Simulation summary

| formula | symmetry | theory | remark | result |
|---|---|---|---|---|
| Ti3Nb3C4Si2 | P3m1, trigonal | rSCAN | - | density of states within about 0.4 eV of the Fermi level 0.361 states/eV per atom |
| W4AlGa | Cmmm | LAK | doubtful: the average over energy may be far from the value at the Fermi level itself, and can even change the other way | density of states within about 0.4 eV of the Fermi level 0.590 states/eV per atom |
| Sn5GeSi2C2 | Cm, monoclinic | DFT-LDA | - | density of states within about 0.4 eV of the Fermi level 0.074 states/eV per atom; energy of mixing from Sn5GeSi4 and Sn5GeC4 in the Imm2 structure 67.60 meV/atom |
| cobalt monotelluride | P63/mmc, hexagonal | r2SCAN meta-GGA | - | density of states within about 0.4 eV of the Fermi level 0.774 states/eV per atom |